First-principles data

Calculations on the band of the N-C stretch of CH3 bonded to N (mixed with the C-C stretch of CH3 bonded to C; 2 modes per cell) at the reacting site after the step Si-H* + Hf(NEtMe)4 → Si-Hf(NEtMe)3* + HNEtMe on hydrogen-terminated silicon (100)-(2×1) with one hydrogen atom at each end of every dimer (lateral cell size 1.2 nm²) with DFT-PBEsol (remark: the product may have lower forms) yield a mean internuclear distance r of the bonds taking part in the stretch of 1.451 Å. Calculations on the aqueous equilibrium [Bi(NH3)(H2O)7]³⁺ ⇌ [Bi(NH3)(OH)(H2O)5]²⁺ + H2O + H⁺ with PBE0-D3(BJ)/SMD//B3LYP-D4 with no outer waters and a literature proton hydration energy (remark: the same calculation in ωB97M-V/SMD missed its lab check; the method's mean absolute error on like measurements is 4.1 log units) yield an acidity constant pK_a at 25 °C of -0.3. Calculations on SiMe2(NMe2)2 adsorbed on bare amorphous InGaZnO4 (molecular adsorption, coverage 0.86 nm⁻²) with r²SCAN+rVV10 (remark: one small patch, and a learned potential made the glass) yield a Q_Bader(adsorbate), net of 0.21 e and an adsorbate-induced shift of the vacuum level of -1.91 eV. Calculations on B on Si's site next to S on O's site in alpha-quartz SiO2 (P3221) (charge -1, C1 symmetry, local vibrational mode: the highest of 2, in a phonon gap) with HSE06 at r²SCAN's lattice (remark: its lab check passed, but had no case like this) yield a harmonic frequency ω of 941 1/cm. Calculations on the gas-phase ion-pair formation e⁻ + ZnEt(iBu) → ZnEt⁻ + iBu⁺ (rearranged) + e⁻ with PBE0-D3(BJ)//ωB97X-D3(BJ) (remark: not checked against measurements) yield a thermodynamic threshold (T = 0 K) of 8.52 eV. Calculations on the reaction Ru(CH2CHCHCH2)(PhEt)(g) + 5 H2(g) → Ru(s) + PhEt(g) + 4 CH4(g) (PhEt: ethylbenzene) with ωB97M-V with measured sublimation enthalpies (remark: this method missed its lab check) yield a reaction enthalpy at 298 K of -5.56 eV. Calculations on the cleavage of the Hf–O bond by aqueous HF2⁻ in the Hf(OH)3-OHf(OH)3 cluster model of HfO2 (1 further explicit water, etchant at 1 mol/L, a path on which the metal first binds the new group) with PBE0-D3(BJ)/SMD//B3LYP-D4 (remark: this method missed its lab check; the change with temperature is unreliable; the metal has fewer neighbors than in many solids, so may react far more easily than its film; the metal may hold too few waters; with so few waters the separated reactants lie too high, so the etchant seems too reactive; ωB97M-V's barriers on metals are below measured ones; forms with a further bridge, which can be much lower, were left out) yield a log₁₀(k_TST/s⁻¹) per bond (80 °C, [etchant] = 1 M) of 4.6. Calculations on the reaction [C2H3O2]* + HfCl4 → Cl* + [C2H3O2]HfCl3* at a full inhibitor layer of acetic acid (bound by AcOH + OH* → C2H3O2* + H2O; 6.7 per nm²), less one molecule per cell, on amorphous HfO2 with 6.7 OH per nm² (1.19 nm² cell) with r²SCAN+rVV10 (remark: not checked against measurements; in the adsorbed product the ligand only bridges to the surface; one patch of a glass that a learned potential made) yield a ΔE, separated reactants → adsorbed products of -1.51 eV. With HSE06 on r²SCAN geometries, we obtain for an O atom (bonded to 2 In and 2 Ga; 3.39 Å from the defect) at an O vacancy holding one H (charge -1; as H on metal; the missing O was bonded to 1 In and 2 Ga; nearest metals In at 1.5 Å, Ga at 1.7 Å, Ga at 2.7 Å, Ga at 3.5 Å and In at 3.7 Å) in amorphous In-Ga oxide (In:Ga = 1:1) (remark: such values missed their lab check; a learned potential made the glass; metals trap two of the electrons, and in HSE06 such forms are almost never as stable as charge +1) a NQCC C_Q for ¹⁷O of 3.50 MHz. Calculations on an O atom (bonded to H and C, and to Cu of the surface) of intact adsorbed EtOH on bare Cu(100) (coverage 0.99 per nm²) with PBEsol ΔSCF on r²SCAN+rVV10 geometries (remark: not checked against measurements) yield a core-level O 1s binding-energy shift (relative to O bonded to H and C in gaseous EtOH, after adding the adsorbate-free surface's work function) of -1.20 eV. Calculations on substitutional P on the O site in sapphire (Al2O3) (overall spin moment 1 μB when the defect charge is +4, 0 μB when it is +3) with HISS (remark: it has rearranged away from the named sites; an unsure charge correction) yield a mass-weighted lattice relaxation ΔQ between the +4 and +3 charge states of 2.57 amu^½ Å and a largest shift in atomic position between the relaxed +4 and +3 charge states of 0.40 Å. Calculations on the reaction IrH(CO)4(g) + 9/2 H2O2(g) → Ir(s) + 4 CO2(g) + 5 H2O(g) with r²SCAN+rVV10//rev-vdW-DF2 (remark: this method missed its lab check, putting depositions too far uphill) yield an electronic energy change of the reaction, ΔE of -16.53 eV, a Gibbs reaction energy at 200 °C, all gases at 1 bar each of -18.35 eV, a Gibbs reaction energy at 300 °C, all gases at 1 bar each of -18.74 eV and a Gibbs reaction energy at 400 °C, all gases at 1 bar each of -19.11 eV. Calculations on aniline adsorbed on bare hexagonal La2O3(0001) (coverage 0.83 per nm², intact) with RPBE-D3//r²SCAN+rVV10 yield an adsorption energy E_ads (negative = exothermic) of -0.83 eV. Calculations on a C atom (in C8H13Pt; bonded to H and 2 C, and to 2 Mo of the surface) of the adsorbed product of the step Pt(MeCp)Me3 → Pt(MeCp)Me2* + Me* on adsorbate-free Mo(110) (at a coverage of 0.89/nm²) with RPBE ΔSCF on r²SCAN+rVV10 geometries (remark: its lab check passed, but had no case like this; the product may have lower forms) yield a C 1s core-level binding energy relative to EF (calibrated against one experimental peak) of 284.19 eV. With r²SCAN+rVV10//rev-vdW-DF2, we obtain for the reaction Al(CH3)Br* → AlBr* + CH3* on Al/Sc-terminated Al3Sc(111) (remark: this method puts whole depositions too far uphill) a reaction energy for separately adsorbed reactants and products of 0.28 eV. With r²SCAN-D4/SMD//B3LYP-D4 with no outer waters, we obtain for the aqueous conversion of [Cu(NH3)2(H2O)4]²⁺ (octahedral, doublet) to [Cu(NH3)2(H2O)3]²⁺ (square pyramidal, doublet) (balanced by liquid water) (remark: not checked against measurements) a ΔG⦵ at 25 °C of 6.9 kJ mol⁻¹.